Q: What does LDA give for Sn2SiGeS4Se4 (P1) (remark: doubtful: it includes the strain energy of another functional's geometry)?
A: The mixing energy relative to SnGeS2Se2 and SnSiS2Se2 in the Cm structure is -0.867 meV/atom.